[r²SCAN] RhPS (Pca21): electric field gradient V_zz at Rh = -2.65 ×10²¹ V/m², quadrupole asymmetry parameter for rhodium = 0.58, electric field gradient V_zz at P = 9.46 ×10²¹ V/m², quadrupole asymmetry parameter for phosphorus = 0.02, electric field gradient V_zz at S = 8.55 ×10²¹ V/m², quadrupole asymmetry parameter for sulfur = 0.03
[r²SCAN] Cu2 Ni5 Zn4 (P-1, #2): electric field gradient V_zz at Cu = -1.50 ×10²¹ V/m², quadrupole asymmetry parameter for copper = 0.29, Cu quadrupolar coupling magnitude = 7.97 MHz, frequency of the uppermost Cu NQR line = 4.04 MHz
[r2SCAN+rVV10] La3RuTe2 (I4/mmm): electric field gradient V_zz at Ru = 16.4 ×10²¹ V/m², quadrupole asymmetry parameter for ruthenium = 0.00, Ru quadrupolar coupling magnitude = 183 MHz, frequency of the uppermost Ru NQR line = 54.9 MHz, electric field gradient V_zz at Te = -2.63 ×10²¹ V/m², quadrupole asymmetry parameter for tellurium = 0.00
[r2SCAN+rVV10] La3PtSb (Pnma): electric field gradient V_zz at Sb = 4.81 ×10²¹ V/m², quadrupole asymmetry parameter for antimony = 0.36, Sb quadrupolar coupling magnitude = 63.1 MHz, frequency of the uppermost Sb NQR line = 18.5 MHz
[r²SCAN] Sc2IrO6 (P42/mnm): electric field gradient V_zz at Sc = 1.75 ×10²¹ V/m², quadrupole asymmetry parameter for scandium = 0.42, Sc quadrupolar coupling magnitude = 9.32 MHz, frequency of the uppermost Sc NQR line = 1.96 MHz
[r²SCAN] TaPd4Cu (C2/m): electric field gradient V_zz at Ta = 8.17 ×10²¹ V/m², quadrupole asymmetry parameter for tantalum = 0.89, Ta quadrupolar coupling magnitude = 626 MHz, frequency of the uppermost Ta NQR line = 123 MHz, electric field gradient V_zz at Cu = 4.36 ×10²¹ V/m², quadrupole asymmetry parameter for copper = 0.23
[r²SCAN] H1 Li4 N1 (I4₁/a, #88): electric field gradient V_zz at Li = -0.42 ×10²¹ V/m², quadrupole asymmetry parameter for lithium = 0.84, Li quadrupolar coupling magnitude = 0.410 MHz, frequency of the uppermost Li NQR line = 0.228 MHz, electric field gradient V_zz at N = -0.98 ×10²¹ V/m², quadrupole asymmetry parameter for nitrogen = 0.00
[r²SCAN] Ag1 In1 Se2 (R-3m, #166): electric field gradient V_zz at Ag = 0.27 ×10²¹ V/m², quadrupole asymmetry parameter for silver = 0.00, electric field gradient V_zz at In = 0.15 ×10²¹ V/m², quadrupole asymmetry parameter for indium = 0.00, In quadrupolar coupling magnitude = 2.75 MHz, frequency of the uppermost In NQR line = 0.458 MHz
[r²SCAN] Pd8 Zn1 (I4/mmm, #139): electric field gradient V_zz at Zn = -0.19 ×10²¹ V/m², quadrupole asymmetry parameter for zinc = 0.00, Zn quadrupolar coupling magnitude = 0.570 MHz, frequency of the uppermost Zn NQR line = 0.171 MHz
[r²SCAN] Am1 Cr1 S3 (Pnma, #62): electric field gradient V_zz at Cr = -2.03 ×10²¹ V/m², quadrupole asymmetry parameter for chromium = 0.83, Cr quadrupolar coupling magnitude = 7.37 MHz, frequency of the uppermost Cr NQR line = 4.08 MHz
[r2SCAN+rVV10] Cs2 I6 In1 Tl3 (C2/m, #12): electric field gradient V_zz at Cs = -1.85 ×10²¹ V/m², quadrupole asymmetry parameter for cesium = 0.75, Cs quadrupolar coupling magnitude = 0.154 MHz, frequency of the uppermost Cs NQR line = 0.031 MHz, electric field gradient V_zz at In = -1.72 ×10²¹ V/m², quadrupole asymmetry parameter for indium = 0.14
[r2SCAN+rVV10] Cu3InTiTe4 (P21/m): electric field gradient V_zz at In = -3.81 ×10²¹ V/m², quadrupole asymmetry parameter for indium = 0.76, In quadrupolar coupling magnitude = 71.2 MHz, frequency of the uppermost In NQR line = 11.3 MHz, electric field gradient V_zz at Ti = -0.53 ×10²¹ V/m², quadrupole asymmetry parameter for titanium = 0.52